First-principles data

| Crystal | Space group | System | Theory | Remark | Electron affinity χ [eV] | expt. |
|---|---|---|---|---|---|---|
| Ga$_2$AlBAs$_4$ | Cm | (010) surface, 5.7 Å film | optPBE-vdW | - | 5.18 | - |
| Mg$_2$SeTe | I$\bar{4}$2d | (110) surface, 13.1 Å film | MS-B86bl | - | 2.85 | - |
| BaTiO3 | P21/m | (001) surface, 6.3 Å film | PBEsol | - | 1.47 | BaTiO3 (phase not stated): electron affinity 3.82 eV (conduction band minimum relative to vacuum) |
| Al$_5$P$_3$As$_2$ | C2 | (100) surface, 8.8 Å film | LDA | - | 4.87 | - |
| CsCrTe2 | R-3m | (11-20) surface, 8.3 Å film | r2SCAN | - | 3.29 | - |
| CuGeO$_3$ | - | Li incorporated on the Cu sublattice (Li$_{Cu}$) in a sheet, 1 in 6 | HSE06 | doubtful | 7.29 | - |
| MgZn$_4$Se$_5$ | I$\bar{4}$ | (100) surface, 9.0 Å film | HSEsol | - | 4.18 | - |
| CdSnWO$_6$ | P4$_2$nm | (100) surface, 4.8 Å film | GAM | - | 4.46 | - |
| Eu$_2$CN$_2$Cl$_2$ | C2/m | (010) surface, 10.3 Å film | HSE06 | - | 1.33 | - |
| Cu$_2$SiSeTe$_2$ | Cmc2$_1$ | (010) surface, 10.5 Å film | HSEsol | - | 4.80 | - |
| CdS | P42/mnm | (001) surface, 10.4 Å film | LDA | - | 4.74 | CdS (P63mc): electron affinity 4.5 eV |
| WSTe | R3m | freestanding sheet, 4 layers | r2SCAN+rVV10+SOC | doubtful | 3.24 | - |